## Sr2Pd4AuGa3 [P-4m2]
r2SCAN results
electrons per atom (filled shells, Pd 4d): 9.4
band centre from the Fermi level (filled shells, Pd 4d): -3.20 eV
electrons per atom (filled shells, Au 5d): 9.7
band centre from the Fermi level (filled shells, Au 5d): -4.48 eV
electrons per atom (filled shells, Ga 4s): 1.4
band centre from the Fermi level (filled shells, Ga 4s): -6.47 eV